First-principles data

With r²SCAN+rVV10, we obtain for 2H-WSe<sub>2</sub> ((0001)-plane biaxial strain: +3%) a strain normal to the (0001) plane of -1.316 %.

With DFT (LDA), we obtain for D022 Al<sub>3</sub>Nb ((110)-plane biaxial strain: -2.4%) (remark: without LO-TO splitting) a highest zone-center phonon of 409 cm⁻¹.